First-principles data

At the r2SCAN+rVV10 level, the etch step (*O)2SiF2 + H2O(g) → (*O)SiF2(OH) + *OH (H2O breaking the Si-O back bond; once the site has reacted with 1 HF) on α-cristobalite SiO2(101) with 4.9 F per nm² (1.63 nm² cell) (remark: not checked against measurements) shows an energy change on adsorption of the intact reactant (negative if bound) of -0.33 eV, a reaction energy ΔE_r (product relative to isolated reactants) of -0.08 eV and an energy of reaction from isolated reactants to product at the most favorable site sampled of -0.32 eV.